{"compound": "Al(CH3)F2(ads) on Rh(111)", "method": "detailed balance with unit sticking on r2SCAN+rVV10//rev-vdW-DF2", "remark": "the same calculation in rev-vdW-DF2 missed its lab check on binding energies; some starts fell apart, so it may be short-lived; the slab's lower magnetic state isn't used", "common logarithm of the desorption rate coefficient k_des in s⁻¹ at 200 °C": 0.2, "common logarithm of the desorption rate coefficient k_des in s⁻¹ at 300 °C": 3.1, "common logarithm of the desorption rate coefficient k_des in s⁻¹ at 400 °C": 5.0}
{"compound": "CH3OH(ads) on Mo(110)", "method": "detailed balance with unit sticking on rev-vdW-DF2", "remark": "this method missed its lab check on binding energies", "common logarithm of the desorption rate coefficient k_des in s⁻¹ at 200 °C": 7.7, "common logarithm of the desorption rate coefficient k_des in s⁻¹ at 300 °C": 9.1, "common logarithm of the desorption rate coefficient k_des in s⁻¹ at 400 °C": 10.0}
{"compound": "TiBr4 adsorbed on Si/Ti-terminated C54-TiSi2(131) (axes a < b < c)", "method": "detailed balance with unit sticking on rev-vdW-DF2", "remark": "this method missed its lab check on binding energies; some starts fell apart, so it may be short-lived", "common logarithm of the desorption rate coefficient k_des in s⁻¹ at 200 °C": -19.7, "common logarithm of the desorption rate coefficient k_des in s⁻¹ at 300 °C": -13.3, "common logarithm of the desorption rate coefficient k_des in s⁻¹ at 400 °C": -8.8}
{"compound": "MoO2I2 on Si-terminated h-MoSi2(10-11)", "method": "detailed balance with unit sticking on rev-vdW-DF2", "remark": "this method missed its lab check on binding energies", "common logarithm of the desorption rate coefficient k_des in s⁻¹ at 200 °C": -19.0, "common logarithm of the desorption rate coefficient k_des in s⁻¹ at 300 °C": -12.5, "common logarithm of the desorption rate coefficient k_des in s⁻¹ at 400 °C": -7.9}
{"compound": "CH2CCH2(ads) on Ru(10-11)", "method": "detailed balance with unit sticking on RPBE//rev-vdW-DF2", "remark": "the same calculation in rev-vdW-DF2 missed its lab check on binding energies", "common logarithm of the desorption rate coefficient k_des in s⁻¹ at 200 °C": -0.4, "common logarithm of the desorption rate coefficient k_des in s⁻¹ at 300 °C": 2.8, "common logarithm of the desorption rate coefficient k_des in s⁻¹ at 400 °C": 5.0}
{"compound": "IrF3 adsorbed on Ir(211)", "method": "detailed balance with unit sticking on RPBE//rev-vdW-DF2", "remark": "the same calculation in rev-vdW-DF2 missed its lab check on binding energies; some starts fell apart, so it may be short-lived", "common logarithm of the desorption rate coefficient k_des in s⁻¹ at 200 °C": -14.7, "common logarithm of the desorption rate coefficient k_des in s⁻¹ at 300 °C": -9.0, "common logarithm of the desorption rate coefficient k_des in s⁻¹ at 400 °C": -5.1}